MgBe₂Te₃ in Cc, No. 9 by DFT (PBEsol) => average electron effective mass 0.36 m0
RbBaSrO₆Cl in R3m, No. 160 by evGW0@r²SCAN => computed bandgap energy 3.73 eV